First-principles data

RPBE on rescaled r2SCAN geometries predicts that interstitial H paired with Cu substituting for Mo in Mo (Im-3m, cubic) (108-atom host supercell) (remark: not checked against measurements; only an order of magnitude, with no vibrational entropy) has a log₁₀ K_pair at 100 °C (dilute-limit equilibrium ratio of pair concentration to the product of isolated-solute concentrations, all per host atom) of 5.3 and a log₁₀ K_pair at 400 °C (dilute-limit equilibrium ratio of pair concentration to the product of isolated-solute concentrations, all per host atom) of 3.2. DFT-r2SCAN predicts that interstitial H paired with Ti substituting for Ir in Ir (Fm-3m, cubic) (108-atom host supercell) (remark: not checked against measurements; only an order of magnitude, with no vibrational entropy) has a log₁₀ K_pair at 100 °C (dilute-limit equilibrium ratio of pair concentration to the product of isolated-solute concentrations, all per host atom) of 3.1 and a log₁₀ K_pair at 400 °C (dilute-limit equilibrium ratio of pair concentration to the product of isolated-solute concentrations, all per host atom) of 2.3. DFT-r2SCAN predicts that the Ir-H pair (Ir on Cu's site and interstitial H) in Cu (Fm-3m) (108-site supercell) (remark: not checked against measurements; only an order of magnitude, with no vibrational entropy) has a log₁₀ K_pair at 100 °C (dilute-limit equilibrium ratio of pair concentration to the product of isolated-solute concentrations, all per host atom) of 2.7 and a log₁₀ K_pair at 400 °C (dilute-limit equilibrium ratio of pair concentration to the product of isolated-solute concentrations, all per host atom) of 2.0.